PbAc4Te3 (I4/mmm) by r2SCAN+rVV10 => volume 38.1 Å³ per atom
(0 1 1) Cs3P2 surface (C2/c) by r2SCAN+rVV10 => surface energy 0.35 J/m²
GeSb2Te4 (R3m) by r2SCAN+rVV10 => density 6.26 g/cm³, energy above competing phases 15 meV/atom, cohesive energy 2.89 eV/atom; vs experimental value: GeSb2Te4 (stable, layered, R-3m): density = 6.467 g/cm³ (calculated from lattice parameters)
Cd3BeTe4 (I-42m) by r2SCAN with spin-orbit coupling => band gap with spin-orbit coupling in r2SCAN 1.59 eV
(1 1 0) BiNb2O6F surface (Imma) by r2SCAN+rVV10 (remark: the crystal distorts in a learned potential) => semilocal electron affinity 4.77 eV, semilocal ionisation energy 7.36 eV
La4ThN5 (I4/m), no spin by r²SCAN => calculated band gap 0.00 eV
(2 0 -1) distorted 1T-NbTe2 surface by r²SCAN => surface energy 0.08 J/m²
TiMoTc2 (Fm-3m), (210) surface by r2SCAN+rVV10 => work function 4.23 eV
Ru2SiB2 (I4/mmm) by r²SCAN => formation energy -0.46 eV per atom
HfSe5 (Cmcm) by r2SCAN+rVV10 => shear modulus 15 GPa, Young's modulus 40 GPa
VSe (P63/mmc) by r²SCAN => calculated band gap 1.32 eV
Cu2MgIn2S5 (C2221) by HSE06 => calculated band gap 1.58 eV
CaSnO3 (Cmcm) by HSE06 => calculated least direct gap 4.33 eV
Sc3Zr2Si3 (P63/mcm) by r²SCAN => volume 19.6 Å³ per atom
CaGa2 (P63/mmc) by r²SCAN => bulk modulus 55 GPa
Ag2CdSiTe2S2 (C2) by r2SCAN+rVV10 => density 5.42 g/cm³, energy above competing phases 93 meV/atom, cohesive energy 3.31 eV/atom
Ni4Si (I4/m) by r²SCAN => bulk modulus 237 GPa
(2 1 1) Nb3Te surface (Pm-3n) by r²SCAN => surface energy 1.76 J/m²
K2NiF4-type Ca2GeO4 (I4/mmm), Ni on Ge's site by r2SCAN, against HSE06's band edges => defect's acceptor level, above the valence-band top 1.92 eV, defect's deepest level, from the nearer band edge 2.50 eV
(0 0 1) Ti2Nb2C3 surface (C2/m) by r²SCAN => work function 3.39 eV
(11-21) CeCo3Cu2 surface (P6/mmm) by RPBE => work function 3.68 eV
(0 0 1) Zr2TaSi2 surface (P4/mbm), slab: large by r²SCAN => adsorption energy of H by r2SCAN -1.25 eV, adsorption energy of OH by r2SCAN -2.868 eV, adsorption energy of H less that of OH by r2SCAN 1.62 eV
Mg8V5O16 (P1) by r2SCAN+U => calculated least direct gap 0.73 eV
In2SeS2 (Cc) by r²SCAN => magnetic moment 0.00 μB per atom
La6WO12 (R-3), (21-31) surface by r2SCAN+rVV10 => surface energy 0.89 J/m²
ordered Mg0.5Cd0.5SnAs2 (I-4) by r2SCAN+rVV10 => formation energy -0.29 eV per atom
HfVW (Imma), (010) surface by r²SCAN => work function 3.82 eV
NdScSi (I4/mmm) by r²SCAN (remark: 4f moments left out) => magnetic moment 0.33 μB per atom
AgMoO2(AsO4) (Pnma) by DD-r2SCANH with spin-orbit coupling => excess of the least direct gap over the band gap by DD-r2SCANH 0.17 eV
alpha-MoSi2 (I4/mmm), (103) surface by r2SCAN+rVV10 => surface energy 2.70 J/m²
LaIrGe (I41md) by r²SCAN => shear modulus 28 GPa, Young's modulus 78 GPa
RbPd4Se2 (Cmmm) by r²SCAN => magnetic moment 0.00 μB per atom